## β-Si3N4(0001), bare and rearranged, with 5.3 groups of 2 N per nm² each exchanged for 3 O, 1.50 nm^2 surface supercell
RPBE//r2SCAN+rVV10 results
remark: a rebuilt layer, which a real surface needn't reach; the slab may be too thin
ΔV_vac relative to the unmodified surface, referenced to the bulk-like potential in the slab interior: 0.28 eV

## Cl-for-H exchanged 4H-SiC(0001) (6.1 per nm²) starting from one H on every top Si, 0.98 nm^2 surface supercell
rev-vdW-DF2//r2SCAN+rVV10 results
remark: on the hexagonally stacked one of this polytype's two terraces; r2SCAN+rVV10 missed its lab check on level shifts
ΔV_vac relative to the unmodified surface, referenced to the bulk-like potential in the slab interior: 0.60 eV

## α-quartz SiO2(10-10) with 7.6 vicinal silanols per nm², after replacing 2.3 OH per nm² by Cl, 1.31 nm² cell
RPBE//r2SCAN+rVV10 results
ΔV_vac relative to the unmodified surface, referenced to the bulk-like potential in the slab interior: -0.16 eV

## rearranged fluorinated (0001) surface of hexagonal La2O3, with F, after uptake of 0.8 HF per nm², 1.20 nm^2 surface supercell
rev-vdW-DF2//r2SCAN+rVV10 results
remark: a rebuilt layer, which a real surface needn't reach
ΔV_vac relative to the unmodified surface, referenced to the bulk-like potential in the slab interior: -0.25 eV

## HCl-loaded (1.0 per nm²) GaN(10-10) with one NH2 bound to each top Ga and one H bound to each top N, 0.99 nm^2 surface supercell
HSE06//r2SCAN+rVV10 results
ΔV_vac relative to the unmodified surface, referenced to the bulk-like potential in the slab interior: 0.83 eV

## SrO-terminated (001) surface of tetragonal SrTiO3, bare before adsorbing 9.9 HF per nm², 1.21 nm^2 surface supercell
rev-vdW-DF2//r2SCAN+rVV10 results
remark: a rebuilt layer, which a real surface needn't reach
ΔV_vac relative to the unmodified surface, referenced to the bulk-like potential in the slab interior: 2.34 eV

## Br/InP(110) with 5.4 Br atoms nm⁻² adsorbed on the originally clean surface, 1.47 nm^2 surface supercell
r2SCAN+rVV10 results
remark: a rebuilt layer, which a real surface needn't reach; this method missed its lab check on level shifts
ΔV_vac relative to the unmodified surface, referenced to the bulk-like potential in the slab interior: 1.27 eV

## rearranged model of amorphous Al2O3 with OH termination in which bromine replaces 0.9 OH groups per square nanometer, 1.11 nm^2 surface supercell
HSE06//r2SCAN+rVV10 results
remark: a rebuilt layer, which a real surface needn't reach; one patch of a glass that a learned potential made
ΔV_vac relative to the unmodified surface, referenced to the bulk-like potential in the slab interior: 0.72 eV

## AlN(0001) with 75% of the surface Al atoms terminated by OH and 25% by H2O, after adsorption of 6.0 HF/nm², 1.00 nm^2 surface supercell
r2SCAN+rVV10 results
remark: a rebuilt layer, which a real surface needn't reach; the polar slab has an unscreened field; the starting surface has a lower form
ΔV_vac relative to the unmodified surface, referenced to the bulk-like potential in the slab interior: 1.28 eV

## S adsorbed on clean Si(100)-p(2×2) with tilted dimers, 13.5 atoms/nm², 1.18 nm^2 surface supercell
r2SCAN+rVV10 results
remark: a rebuilt layer, which a real surface needn't reach; this method missed its lab check on level shifts
ΔV_vac relative to the unmodified surface, referenced to the bulk-like potential in the slab interior: 0.28 eV

## Ge(110)-H surface with 8.8 nm⁻² of additional adsorbed H on top of one H per top Ge atom, 1.36 nm^2 surface supercell
rev-vdW-DF2//r2SCAN+rVV10 results
remark: a rebuilt layer, which a real surface needn't reach; r2SCAN+rVV10 missed its lab check on level shifts
ΔV_vac relative to the unmodified surface, referenced to the bulk-like potential in the slab interior: 0.06 eV

## (111) surface of cubic bixbyite Y2O3, initially clean, after substitution of 2 Br for each of 3.1 O atoms per nm², 1.94 nm^2 surface supercell
RPBE//r2SCAN+rVV10 results
remark: a rebuilt layer, which a real surface needn't reach
ΔV_vac relative to the unmodified surface, referenced to the bulk-like potential in the slab interior: 1.56 eV

## rearranged bare (010)-oriented beta-Ga2O3 surface after adsorbing 20.4 × 10¹⁴ H atoms/cm², 1.37 nm^2 surface supercell
RPBE//r2SCAN+rVV10 results
remark: a rebuilt layer, which a real surface needn't reach
ΔV_vac relative to the unmodified surface, referenced to the bulk-like potential in the slab interior: -1.37 eV